Calculations on Cs2KZrOBr5 in I4mm with r2SCAN meta-GGA yield a min. optical phonon freq. at Γ (imag. as negative) of -30.10 cm⁻¹.
With PET-OMat-S (machine-learned potential), we obtain for Co4NiPtGa6 in I4/mmm (remark: without LO-TO splitting) a maximum zone-center phonon frequency (no LO-TO splitting) of 268 cm⁻¹.
Calculations on Ga2AlAsSb2 in I-4m2 with DFT-LDA (remark: without LO-TO splitting) yield a maximum zone-center phonon frequency (no LO-TO splitting) of 265 cm⁻¹.
With DFT (PBEsol), we obtain for Cu2TiS3 in C2/m a K0 of 68 GPa.
With HSE06 hybrid DFT, we obtain for CoSiN2 in P6_3/mmc (on the lattice of CoCN2) a min. optical phonon freq. at Γ (imag. as negative) of -252.0 cm⁻¹.
With DFT-LDA, we obtain for KAlSi in P6_3/mmc (remark: without LO-TO splitting) a maximum zone-center phonon frequency (no LO-TO splitting) of 453 cm⁻¹.
With rev-vdW-DF2, we obtain for Ga3NAs2 in Imm2 an electronic density of states near the Fermi level (within about 0.2 eV) of 0.034 states/eV per atom.
Calculations on Sr2Mn2OTe2F2 in I4/mmm (-1% uniaxial strain along [110]) with DFT (PBEsol) yield a magnetization M of 0.00 Bohr magnetons per atom.
Calculations on CaCdCu4O6 in Pmm2 (+3% biaxial strain in the (100) plane, other dimensions held) with HSE12s yield an electronic density of states near the Fermi level (within about 0.4 eV) of 0.216 states/eV per atom, an energy difference ΔE with respect to the unstrained lattice of 10.38 meV/atom and a mean in-plane stress (negative in compression) of 4.460 GPa.
Calculations on LiAuAl2S4 in I-4 with r2SCAN+D3(BJ) yield an electron effective mass m* of 0.27 m_e.
Calculations on AlVW in P3m1 with DFT (PBEsol) yield a stiffness matrix element C13 of 107.6 GPa, a stiffness matrix element C33 of 397.1 GPa, a stiffness matrix element C44 of 77.66 GPa, an unscreened plasma energy averaged over polarisation directions of 3.733 eV, an in-plane Drude plasma frequency of 3.977 eV and a ħω_p,c of 3.189 eV.
With r2SCAN meta-GGA, we obtain for KLaPo2 in P6_3/mmc a K0 of 24 GPa.
With rSCAN, we obtain for ScV2N2 in Immm a calculated energy band gap of 0.00 eV.
With r2SCAN meta-GGA, we obtain for potassium diiodoaurate(I) in P6_3/mmc (remark: without LO-TO splitting) a maximum zone-center phonon frequency (no LO-TO splitting) of 205 cm⁻¹.
With HSE06 hybrid DFT, we obtain for La2SnN in R-3m a calculated energy band gap of 0.00 eV.
With DFT (PBEsol), we obtain for RuRh2Zn in P4/mmm a min. optical phonon freq. at Γ (imag. as negative) of 146.6 cm⁻¹, a phonon resistivity ρph perpendicular to c at T = 300 K of 9.142 micro-ohm cm, a phonon resistivity ρph parallel to c at T = 300 K of 13.06 micro-ohm cm, a total EPC strength λ of 0.293 and an electronic mean free path ℓ at 300 K of 9.830 nm.
With PET-OMat-S (machine-learned potential), we obtain for CsRb2NbSe3Te in Cm (+1% uniaxial strain along [010]) (remark: without LO-TO splitting) a maximum zone-center phonon frequency (no LO-TO splitting) of 309 cm⁻¹.
With HSE06 hybrid DFT, we obtain for L12 TaCo3 in Pm-3m (+2.4% biaxial strain in the (111) plane, other dimensions held) a min. optical phonon freq. at Γ (imag. as negative) of 158.5 cm⁻¹.
With SCAN, we obtain for Ti5AlC2 in P-6m2 an electronic density of states near the Fermi level (within about 0.2 eV) of 0.427 states/eV per atom.
Calculations on BaSrCa2Sn2 in Pmn21 with r2SCAN meta-GGA yield an electron effective mass m* of 0.25 m_e.
With GW (G0W0 from PBE), we obtain for germanium(IV) sulfide in I-42d (at 4 GPa) a calculated minimum vertical band gap of 3.425 eV.
With HSEsol, we obtain for Ti4NbCo in P4/mmm a calculated energy band gap of 0.00 eV.
In the lab, unstrained BeTe (zinc blende, F-43m) shows a smallest direct gap of 4.1 eV (300 K, optical reflection). Calculations on wurtzite beryllium telluride (+1.5% biaxial strain in the (11-20) plane) with DFT (PBEsol) yield a calculated minimum vertical band gap of 2.676 eV.
With PET-OMAD-S (machine-learned potential), we obtain for ordered Mg0.5Hg0.5Te in P3m1 a stiffness matrix element C44 of 8.90 GPa, a Poisson's ratio (Hill) of 0.370, a longitudinal wave velocity of the polycrystalline aggregate of 2.973 km/s, a polycrystalline shear wave velocity of 1.351 km/s and a Debye temperature (elastic) of 140.0 K.